First-principles data

InGa4P3As2 (R3m, No. 160)
functional: MACE-MPA-0+D3(BJ) (machine-learned potential)
bulk modulus K: 76 GPa

CsBiF6 (R-3, No. 148), (11-20) facet, d_slab = 8.2 Å
functional: PBE+D3(BJ)
E_vac − E_VBM: 9.63 eV